DFT results

r2SCAN meta-GGA predicts that Sc2Rh4Pt2B (I4/mmm) has an E<sub>form</sub> of -0.93 eV atom⁻¹. r2SCAN meta-GGA predicts that Co3Rh (Pm-3m) has an orbital-resolved DOS at E<sub>F</sub> for Co 3d (eV⁻¹ per Co atom) of 0.72 and an orbital-resolved DOS at E<sub>F</sub> for Rh 4d (eV⁻¹ per Rh atom) of 0.62. r2SCAN meta-GGA predicts that Hf2In4Ga (P4/mbm) has a ⟨q<sub>Bader</sub>⟩(Hf) of 1.05 e, a ⟨q<sub>Bader</sub>⟩(In) of -0.36 e and a ⟨q<sub>Bader</sub>⟩(Ga) of -0.64 e. r²SCAN+rVV10 predicts that AsCs<sub>2</sub>Mg<sub>2</sub>Sb (No. 99) has an effective mass of holes in the a–b plane of 0.47 mₑ and a hole effective mass along c of 4.0 mₑ. r2SCAN meta-GGA gives Ag<sub>8</sub>BaPd<sub>4</sub> (No. 139) a worst-axis ρ<sub>0λ</sub> of 17.3 ×10⁻¹⁶ Ω m². r2SCAN meta-GGA predicts that Cu<sub>2</sub>GaZr<sub>2</sub> (No. 71) has an absorption cross section per unit volume of a small sphere in water from 400 to 700 nm of 22 μm²/μm³ and an absorption cross section per unit volume of a small sphere in water from 700 to 1350 nm of 4.9 μm²/μm³. r²SCAN+rVV10 shifted to the HSE06 gap predicts that C<sub>4</sub>H<sub>6</sub>CuO<sub>6</sub> (No. 14) has a refractive index at 589 nm in a direction 5° from the a axis of 1.58, an index of refraction along b at a wavelength of 589 nm of 1.64 and a refractive index at 589 nm approximately along c* of 1.68. r2SCAN meta-GGA gives Nb<sub>5</sub>O<sub>13</sub>Sr (No. 57) a magnetic polarization J of 0.046 T and a spin polarization ratio at the Fermi level of 63 %. r2SCAN meta-GGA gives TiCrMnIr (F-43m) a real permittivity ε′ at 633 nm of 12 and an imaginary part of the dielectric function at 633 nm of 31. r2SCAN meta-GGA predicts that SnYZr (No. 129) has an electronic density of states at the Fermi level N(E<sub>F</sub>) of 0.62 per eV per atom. r2SCAN meta-GGA predicts that Ba<sub>4</sub>Ga<sub>3</sub>Ge (No. 25) has a relative change in magnetic moment per unit volumetric strain, (dM/M)/(dV/V) of 0.69 and a bulk modulus (K) of 23.8 GPa. r2SCAN meta-GGA predicts that Al<sub>3</sub>InLa<sub>2</sub>Pt<sub>4</sub> (No. 115) has a reflectance dip wavelength of 400 nm and a R at the reflectance dip of 33 %. r2SCAN meta-GGA gives Mo<sub>3</sub>Si<sub>4</sub>Y<sub>2</sub> (No. 14) a nearest-neighbour Si–Si distance of 2.52 angstrom, a shortest Mo–Si distance of 2.53 angstrom and a shortest Y–Si distance of 2.81 angstrom. r2SCAN meta-GGA predicts that GeSY (No. 139) has a width of the hyperbolic region of 0.82 eV and an average imaginary part of the interband relative permittivity (800–2500 nm) of 7.6. r2SCAN meta-GGA predicts that Fe<sub>4</sub>RuSc (No. 216) has a principal EFG component V<sub>zz</sub> at the Sc site of 0.00 ×10²¹ V/m², a principal EFG component V<sub>zz</sub> at the Fe site of -5.93 ×10²¹ V/m², a quadrupole asymmetry parameter for iron of 0.00 and a principal EFG component V<sub>zz</sub> at the Ru site of 0.00 ×10²¹ V/m². HSE06 hybrid DFT predicts that CoTaTe2 (P3m1) has a calculated E<sub>g</sub> (direct) of 1.13 eV, a calculated energy gap including spin-orbit interaction of 0.71 eV and a calculated direct gap E<sub>g</sub>,dir with spin-orbit coupling included of 1.06 eV.